{"formula": "cubic strontium fluoride (111)", "sg": "Fm-3m, #225", "case": "13.3 Å film", "xc": "HSEsol", "conduction band minimum below the vacuum level [eV]": 1.06}
{"formula": "V2SnGeH2", "sg": "Pmm2, #25", "xc": "MS2", "remark": "doubtful: it includes the strain energy of another functional's geometry", "enthalpy of mixing ΔH_mix from the P-6m2 end members VSnH and VGeH [meV atom⁻¹]": 30.54}
{"formula": "magnesium phosphide (Mg3P2)", "sg": "P-3m1, #164", "case": "(11-20) face, 8.3 Å film", "xc": "PBE", "conduction band minimum below the vacuum level [eV]": 3.40}
{"formula": "Mg3Zn2O5 (110)", "sg": "I4/mmm, #139", "case": "6.4 Å film", "xc": "r2SCAN", "conduction band minimum below the vacuum level [eV]": 2.62}
{"formula": "Na2MnCoAs2", "sg": "P-4m2, #115", "xc": "PBEsol", "remark": "doubtful", "electronic DOS in a window of about ±0.4 eV centered on the Fermi energy [states/eV per atom]": 0.577, "spin polarization near the Fermi level [%]": 1.06, "maximum local spin moment [μ_B]": 2.242}
{"formula": "HfZrTi2O8", "sg": "Cmm2, #35", "xc": "PBE", "lattice parameter a [Å]": 6.732, "lattice parameter b [Å]": 6.746, "cell parameter along the c axis [Å]": 6.224}
{"formula": "Mo3Ni (111)", "sg": "Pm-3m, #221", "case": "4.4 Å film", "xc": "PBEsol", "average nearest-neighbour interatomic distance [Å]": 2.545, "separation of the film's two opposite outermost atomic planes [Å]": 2.143, "separation of the closest pair of atoms [Å]": 2.535}
{"formula": "LaSO (110)", "sg": "Cmce, #64", "case": "8.1 Å film", "xc": "PBE", "IP [eV]": 3.79}
{"formula": "Ti2MnFe", "sg": "P4/mmm, #123", "case": "Ru_Fe defect, under +1.5% of biaxial strain in the (001) plane, 1 in 8", "xc": "PBE", "lattice parameter a [Å]": 3.012, "cell parameter along the c axis [Å]": 5.925, "average bond length at the dopant site (8 nearest neighbors) [Å]": 2.625, "relative variation of the volume per atom [%]": 0.457}
{"formula": "TiGeO4", "sg": "Cmmm", "case": "(010) surface, 12.9 Å film", "xc": "RPBE", "conduction band minimum below the vacuum level [eV]": 6.17}
{"formula": "Ta2PdS6", "sg": "C2/m, #12", "case": "neutral V_S defect (site 1 of 3), 27-atom cell", "xc": "PBE+D3(BJ)", "electronic DOS in a window of about ±0.4 eV centered on the Fermi energy [states/eV per atom]": 0.247}
{"formula": "alpha-silicon nitride", "case": "neutral V_N defect (site 1 of 4), 28-atom cell", "xc": "BLYP", "net magnetic moment of the simulation cell (spin only) [μ_B]": 1, "maximum local spin moment [μ_B]": 0.363}
{"formula": "Rb2PtI6", "sg": "Fm-3m", "case": "(111) surface, 19.3 Å film", "xc": "LDA", "conduction band minimum below the vacuum level [eV]": 5.16}
{"formula": "Bi2InSbTe3Se3", "sg": "Cm, #8", "case": "atomically thin sheet, 1 layer", "xc": "PBE+D3(BJ)", "formation energy from the elements [eV/atom]": -0.20}
{"formula": "CaZrCo4Si4 (010)", "sg": "C2/m, #12", "case": "7.6 Å film", "xc": "r2SCAN", "remark": "doubtful: it includes the strain energy of another functional's geometry", "surface energy σ [J/m²]": 2.32}
{"formula": "Mg2AsI", "sg": "P3m1", "case": "(11-20) surface, 8.2 Å film", "xc": "LDA", "conduction band minimum below the vacuum level [eV]": 3.97}
{"formula": "MgCd3Zn4O8", "sg": "P3m1, #156", "case": "Ni_Zn defect (site 2 of 2), 25% Ni", "xc": "PBE+U", "net magnetic moment of the simulation cell (spin only) [μ_B]": 2, "maximum local spin moment [μ_B]": 1.793}
{"formula": "TaInSe2", "sg": "P3m1, #156", "case": "neutral Ta_Se defect, 36-atom cell", "xc": "PBEsol", "electronic DOS in a window of about ±0.4 eV centered on the Fermi energy [states/eV per atom]": 0.384}
{"formula": "TaWO4 (010)", "sg": "Cmmm, #65", "case": "10.6 Å film", "xc": "PBEsol", "surface energy σ [J/m²]": 1.57}
{"formula": "body-centered cubic niobium (110)", "case": "13.8 Å film", "xc": "PBE", "remark": "doubtful: it includes the strain energy of another functional's geometry", "surface energy σ [J/m²]": 2.06, "measured": "Nb (Im-3m): mean surface energy = 2.1 J/m² (high temperature, printed temperature unit doubtful)"}
{"formula": "SrSiN2 (010)", "sg": "P21/c, #14", "case": "10.9 Å film", "xc": "SCAN", "conduction band minimum below the vacuum level [eV]": 1.26}
{"formula": "W3MoTe7Se", "sg": "Pm, #6", "case": "atomically thin sheet, 1 layer", "xc": "PBE+D3(BJ)", "average nearest-neighbour interatomic distance [Å]": 2.712, "vertical distance between the top and bottom atoms [Å]": 10.73, "lattice parameter a [Å]": 3.441, "lattice parameter b [Å]": 6.197}
{"formula": "TiSi2O6", "sg": "C2, #5", "case": "neutral V_Si defect, 36-atom cell, from the pure elements", "xc": "PBE", "energy of formation [eV]": 15.60}
{"formula": "Pt3Ag2", "sg": "C2/m, #12", "xc": "PET-MAD-S 1.6 (machine-learned potential)", "remark": "without LO-TO splitting", "maximum zone-center phonon frequency (no LO-TO splitting) [cm⁻¹]": 185}